Calculated properties

- PbTi2 (space group Cmcm, No. 63): PET-MAD-S 1.6 (machine-learned potential) (remark: doubtful: it relaxed to a cell whose proportions differ from the given one's by over 8%) K0 93 GPa
- In6Ir (space group P4/mmm, No. 123), +3% biaxial strain in the (110) plane: HSE06 near-Fermi-level density of states (DOS, window half-width ≈ 0.2 eV) 0.397 states/eV per atom, mean in-plane stress σ∥ (positive = tensile) 1.693 GPa
- ZnAg2SiS2Se2 (space group Fmm2, No. 42): HSE06 calculated Eg 1.56 eV
- Ga4BSb5 (space group I-4m2, No. 119): r2SCAN (remark: doubtful: the gap is so narrow that the bands may be crossed or inverted) calculated direct gap Eg,dir 0.116 eV
- Na3MoO3F3 (space group R3), -3% biaxial strain in the (0001) plane: r²SCAN0 calculated Eg 6.65 eV
- Sn5S2Se3 (space group I4/mmm, No. 139): r²SCAN+rVV10+SOC heat of formation -0.44 eV per atom
- SnGaAg (space group Fmmm, No. 69): PET-OMat-S (machine-learned potential) heat of formation 0.03 eV per atom
- AlPd2Fe2 (space group R-3m, No. 166): PBEsol+SOC near-Fermi-level density of states (DOS, window half-width ≈ 0.2 eV) 0.827 states/eV per atom, max. atomic spin moment ms 2.718 μB, largest magnitude of the atomic orbital moment μL 0.057 μB
- Au2TeSe (space group Cmc21, No. 36): PET-MAD-S 1.6 (machine-learned potential) Hill shear modulus 7.09 GPa, polycrystalline Young's modulus (Hill) 19.82 GPa, largest normal-mode wavenumber at the simulation cell's Brillouin-zone center 172.9 cm^-1, Hill-averaged Poisson ratio 0.398, isotropic aggregate VP 2.108 km s⁻¹, vt (polycrystal) 0.869 km s⁻¹
- Ba3SSe2 (space group P-3m1): r2SCAN heat of formation -2.41 eV per atom
- Ga5HfTi2 (space group I4mm, No. 107), on the lattice of Sc2HfGa5: optB88-vdW near-Fermi-level density of states (DOS, window half-width ≈ 0.2 eV) 0.601 states/eV per atom
- BaCN2 (space group R-3m, No. 166), +1% biaxial strain in the (0001) plane: PET-OMat-S (machine-learned potential) V/N 21.3 Å³/atom
- AgEuSF (space group P4/nmm, No. 129): r2SCAN magnetic moment 1.74 μB per atom
- AuMoZr2 (space group Fm-3m, No. 225): PBEsol (remark: without LO-TO splitting) highest phonon wavenumber at q = 0 (without LO–TO splitting) 189 cm^-1
- HfAuAl (space group P63/mmc): r2SCAN volumetric mass density 12.49 g/cm^3, average distance from each atom to its closest neighbor 2.702 Å, lattice parameter along the a axis 4.420 Å, unit-cell edge length c 6.324 Å, minimum distance from Au to any other atom 2.552 Å
- RbCdYF6 (space group P312): PET-MAD-S 1.6 (machine-learned potential) V/N 20.1 Å³/atom